First-principles data

| Crystal | Space group | System | Method | Remark | Result |
|---|---|---|---|---|---|
| Au3Al2 intermetallic | Pnma | - | DFT (PBEsol) | doubtful | density of states within about 0.4 eV of the Fermi energy 0.221 states/eV per atom |
| Ca2Pt3Zn intermetallic | R-3m | - | SOGGA11 | - | density of states within about 0.4 eV of the Fermi energy 0.365 states/eV per atom |
| MgIn2 intermetallic | I4/mmm | Ag dopant on a Mg site (Ag_Mg), site fraction 1/9 | DFT-LDA | - | density of states within about 0.4 eV of the Fermi energy 0.429 states/eV per atom |
| Mg4Y5Ag intermetallic | P4/mmm | Hf dopant on an Y site (Hf_Y) (site 3 of 3), site fraction 1/20 | HISS | - | density of states within about 0.4 eV of the Fermi energy 0.712 states/eV per atom |
| magnesium palladium antimonide (Mg2Pd3Sb) | P-3m1 | - | r2SCAN meta-GGA | - | density of states within about 0.4 eV of the Fermi energy 0.321 states/eV per atom |
| Ti4In2CO | P-3m1 | - | DFT (PBEsol) | - | density of states within about 0.4 eV of the Fermi energy 0.555 states/eV per atom |
| WRh3 intermetallic | P63/mmc | Pb dopant on a W site (Pb_W), site fraction 1/6 | rev-vdW-DF2 | - | density of states within about 0.4 eV of the Fermi energy 0.694 states/eV per atom |
| Pd3Ni intermetallic | C2/m | - | r2SCAN meta-GGA | - | density of states within about 0.4 eV of the Fermi energy 1.037 states/eV per atom; spin polarization near the Fermi level -47.65 %; maximum spin magnetic moment on a single atom 1.160 μB |
| barium gold indium antimonide (Ba2Au4In3Sb) | P-4m2 | - | r2SCAN meta-GGA | - | density of states within about 0.4 eV of the Fermi energy 0.499 states/eV per atom |
| Rh3Pt4Pd intermetallic | C2/m | Ag dopant on a Rh site (Ag_Rh) (next to 8 Pt and 4 Rh), site fraction 1/12 | DFT (PBEsol) | - | density of states within about 0.4 eV of the Fermi energy 1.525 states/eV per atom |
| Pd5In6 intermetallic | C2/m | - | HISS | - | density of states within about 0.4 eV of the Fermi energy 0.265 states/eV per atom |
| PtCuAl6 intermetallic | P4/mmm | neutral Cu-on-Al antisite defect (Cu_Al) (site 1 of 3), 32 atoms/cell | r2SCAN meta-GGA | - | density of states within about 0.4 eV of the Fermi energy 0.353 states/eV per atom |
| Ni4Al intermetallic | C2/m | Sn dopant on an Al site (Sn_Al), site fraction 1/6 | r2SCAN meta-GGA | - | density of states within about 0.4 eV of the Fermi energy 1.269 states/eV per atom |
| PtAgCu6 intermetallic | P4/mmm | Li dopant on an Ag site (Li_Ag), site fraction 1/4 | DFT (PBEsol) | - | density of states within about 0.4 eV of the Fermi energy 0.298 states/eV per atom |
| Sc3SiS2 | Immm | neutral S self-interstitial (S_i), 30 atoms/cell | SOGGA | - | density of states within about 0.4 eV of the Fermi energy 0.358 states/eV per atom |
| LaScAl2 intermetallic | P4/mmm | Zn dopant on an Al site (Zn_Al), dopant: Zn, 25% | MS-PBEl | - | density of states within about 0.4 eV of the Fermi energy 0.595 states/eV per atom |
| Mo3ReS6Te2 | P1 | As dopant on a S site (As_S) (site 6 of 6), site fraction 1/12 | HSE06+D3(BJ) | - | density of states within about 0.4 eV of the Fermi energy 0.165 states/eV per atom |
| neptunium disilicide | C2/c | neutral Si self-interstitial (Si_i), 24 atoms/cell | DFT-LDA | - | density of states within about 0.4 eV of the Fermi energy 1.827 states/eV per atom; spin polarization near the Fermi level 3.34 %; total spin moment per cell 0.712 μB; maximum spin magnetic moment on a single atom 3.286 μB |
| Ti | P6/mmm | - | r2SCAN+SOC | doubtful: the average over energy may be far from the value at the Fermi level itself, and can even change the other way | density of states within about 0.4 eV of the Fermi energy 1.031 states/eV per atom |
| Y8Ni intermetallic | P-62m | neutral Y self-interstitial (Y_i), 27 atoms/cell | DFT (PBEsol) | - | density of states within about 0.4 eV of the Fermi energy 1.186 states/eV per atom |
| ZrCo5 intermetallic | F-43m | - | DFT-LDA | - | density of states within about 0.4 eV of the Fermi energy 1.466 states/eV per atom; spin polarization near the Fermi level -67.26 %; maximum spin magnetic moment on a single atom 1.651 μB |
| UAuSb2 | P4/nmm | - | PBEsol+SOC | - | density of states within about 0.4 eV of the Fermi energy 1.489 states/eV per atom; maximum spin magnetic moment on a single atom 1.645 μB; maximum absolute site-resolved orbital moment m_orb 2.290 μB |
| alpha-molybdenum diboride | - | - | DFT-LDA | - | density of states within about 0.4 eV of the Fermi energy 0.483 states/eV per atom |
| Mo2Rh3Co3 intermetallic | P-6m2 | Au dopant on a Co site (Au_Co), site fraction 1/9 | DFT (PBEsol) | - | density of states within about 0.4 eV of the Fermi energy 0.886 states/eV per atom; spin polarization near the Fermi level -1.93 %; total spin moment per cell 4 μB; maximum spin magnetic moment on a single atom 0.645 μB |
| LaFe4Al8 intermetallic | I4/mmm | neutral Fe vacancy (V_Fe), 26 atoms/cell | r2SCAN meta-GGA | - | density of states within about 0.4 eV of the Fermi energy 0.496 states/eV per atom; spin polarization near the Fermi level -36.82 %; total spin moment per cell 14.05 μB; maximum spin magnetic moment on a single atom 2.409 μB |
| Ti2Sn | P63/mmc | Zn substituting for Sn, 1 in 12 | r2SCAN meta-GGA | - | density of states within about 0.4 eV of the Fermi energy 0.829 states/eV per atom |
| niobium copper oxide (Nb5CuO6) | P4/mmm | pair in the far arrangement | DFT (PBEsol) | - | density of states within about 0.4 eV of the Fermi energy 0.325 states/eV per atom; energy of the pair relative to the two isolated defects -0.448 eV |
| yttrium platinum silicide (Y2PtSi3) | Fmmm | Lu dopant on an Y site (Lu_Y) (next to 4 Pt and 8 Si), site fraction 1/8 | DFT (PBEsol) | - | density of states within about 0.4 eV of the Fermi energy 0.352 states/eV per atom |
| Ti3Mo13 intermetallic | Amm2 | - | r2SCAN+D3(BJ)-ATM | - | density of states within about 0.4 eV of the Fermi energy 0.600 states/eV per atom |
| Ag5Cu3 intermetallic | P4/mmm | Pb dopant on an Ag site (Pb_Ag) (site 2 of 3), site fraction 1/20 | r2SCAN meta-GGA | doubtful | density of states within about 0.4 eV of the Fermi energy 0.297 states/eV per atom |
| dicobalt boride | I4/mcm | Ge dopant on a Co site (Ge_Co), site fraction 1/16 | HSE06 hybrid DFT | doubtful: the cells may be in different spin or electronic states, so their differences needn't come from the stated change | density of states within about 0.4 eV of the Fermi energy 0.180 states/eV per atom; spin polarization near the Fermi level 32.05 %; total spin moment per cell 21.51 μB; maximum spin magnetic moment on a single atom 1.905 μB |
| Fe3Co2Pt3Ni4 | Pm | - | r2SCAN meta-GGA | - | density of states within about 0.4 eV of the Fermi energy 0.550 states/eV per atom; spin polarization near the Fermi level -44.56 %; maximum spin magnetic moment on a single atom 3.295 μB |